DFT results

DFT-r2SCAN gives As1 Na4 Pu3 S8 [R3̄m, no. 166] an energy above hull of 43 meV/atom, a cohesive energy of 4.12 eV/atom, a density of 5.22 g/cm³ and a formation energy with spin-orbit coupling of -1.576 eV/atom. DFT-r2SCAN gives Y2NiRuGa4 [Amm2] a states at the Fermi level per eV per atom of its element (Y 4d) of 0.81, a states at the Fermi level per eV per atom of its element (Ni 3d) of 0.51, a states at the Fermi level per eV per atom of its element (Ru 4d) of 0.96, a states at the Fermi level per eV per atom of its element (Ga 4s) of 0.052 and a states at the Fermi level per eV per atom of its element (Ga 4p) of 0.44. r2SCAN+rVV10 gives Ba1 Se2 Y1 [R3̄m, no. 166] a nearest neighbours (Y–Se) of 2.91 Å and a nearest neighbours (Ba–Se) of 3.23 Å. r2SCAN+U predicts that Co1 La2 O6 Pd1 [P2₁/c, no. 14] has a gap slope with pressure of -0.5 meV/GPa, a calculated gap slope with log volume of 0.08 eV, a calculated least direct gap slope with log volume of 0.14 eV, a log moment slope with log volume of 0.16 and a hydrostatic bulk modulus of 161 GPa. r2SCAN+rVV10 predicts that C₁₀H₉ClO₂ [P1̄, no. 2] has a hole mass (at 10° from [101]) of 1.6 m_e, a hole mass (at 16° from [1−1−1]) of 9.0 m_e and a hole mass (at 19° from the normal to the ac plane) of 33 m_e. DFT-r2SCAN predicts that Aurivillius-phase calcium bismuth titanate [Cmc2₁, no. 36] has an electrons per atom (filled shells, Bi 6s) of 1.8, a band centre from the valence band top (filled shells, Bi 6s) of -8.04 eV, an electrons per atom (filled shells, Bi 6p) of 1.3, a band centre from the valence band top (filled shells, Bi 6p) of -3.62 eV, an electrons per atom (filled shells, Ti 3d) of 2.0 and a band centre from the valence band top (filled shells, Ti 3d) of -3.17 eV. DFT-r2SCAN predicts that Mg5Au2 [C2/c] has a volume of 20 Å³ per atom. r2SCAN shifted to the HSE06 gap+SOC gives Al(OH)₂At·2H₂O [C2/c, no. 15] a refractive index at long wavelengths of 1.74, an electronic permittivity of 3.01, a refractive index at 589 nm of 1.78, a birefringence at long wavelengths of 0.066, a birefringence at 589 nm of 0.070 and a Abbe number of 24. r2SCAN+rVV10 gives F10 Hg3 O4 S1 Ta2 [Fdd2, no. 43] an elastic constant (C11) of 58.3 GPa, an elastic constant (C12) of 41.6 GPa, an elastic constant (C13) of 20.0 GPa, an elastic constant (C22) of 49.2 GPa, an elastic constant (C23) of 14.9 GPa and an elastic constant (C33) of 32.7 GPa. r2SCAN+rVV10 shifted to the HSE06 gap predicts that C₁₁H₈CdClN₃S [P1̄, no. 2] has an onset of direct absorption at 1 per μm of 3.72 eV, a calculated onset above band gap of 0.12 eV, an onset of direct absorption at 10 per μm of 3.98 eV, a direct absorption at 589 nm of 0.00 per μm and an efficiency of an ideal solar cell 0.5 μm thick by direct absorption of 0.5 %. r2SCAN+rVV10 predicts that C₁₅H₇F₃N₂OS [P1̄, no. 2] has a distance to the next valence band of 0.00 eV. DFT-r2SCAN predicts that Sc5RhCu4 [P4/mmm] has a calculated band gap of 0.0 eV.